DFT results

| crystal | functional | remark | activation energy for adatom hopping on the upper terrace [eV] | diffusion barrier for hopping along the lower step edge [eV] | barrier for adatom descent by rolling over the step edge, from the upper-edge site [eV] | additional step-edge barrier for hopping down, taken as descent saddle energy minus terrace saddle energy [eV] | descent saddle-point energy for the exchange mechanism, relative to the upper-edge adsorption site [eV] | Ehrlich–Schwöbel barrier via atomic exchange (saddle-point energy at the step minus that on the terrace) [eV] |
|---|---|---|---|---|---|---|---|---|
| single Rh adatom at an Sn-substituted A-type step of Rh(111), with every second edge atom replaced by Sn | r²SCAN+rVV10 | this method missed its lab check on barriers; the slab's magnetism may be an artefact; the added element's arrangement is assumed | 0.094 | 0.656 | 0.859 | 0.810 | 0.137 | 0.088 |
| a single Cu adatom at a close-packed step, with Si in every second site of its edge, of Cu(100) | r²SCAN+rVV10 | this method missed its lab check on barriers; the added element's arrangement is assumed | 0.635 | 0.430 | 0.666 | 0.041 | 0.523 | -0.102 |
| a single Sb adatom at a close-packed step of Mo(110) | r²SCAN+rVV10 | this method missed its lab check on barriers; the slab's magnetism may be an artefact | 0.635 | 0.531 | 0.890 | 0.533 | 1.036 | 0.678 |
| single Ru adatom at a B step (with a triangular microfacet) of Ru(0001), with Ge in every third edge site | PBEsol | the same calculation in r2SCAN+rVV10 missed its lab check on barriers; the adatom is metastable, as it's lower once it enters or rearranges the surface; functionals disagree on its spin; the added element's arrangement is assumed | 0.888 | 0.754 | 0.683 | 0.253 | 0.071 | -0.359 |